First-principles data

| Formula | System | Functional | Remark | Binding energy of F relative to a free F atom (positive if bound), Fermi level at the VBM of amorphous InGaZnO4 [eV] | Binding energy of F relative to a free F atom (positive if bound), Fermi level at midgap of amorphous InGaZnO4 [eV] |
|---|---|---|---|---|---|
| near-interfacial V_O defect with one F atom added, a-SiO2 on a-InGaZnO4, model #2 | 3.2 Å into the amorphous InGaZnO4 from interface 1 | HISS | one site in one model; a nearby site is lower; a lower state of another sort isn't counted; a lower structure may be missing; includes a wider rearrangement of the stack; not checked against measurements | 4.00 | 5.77 |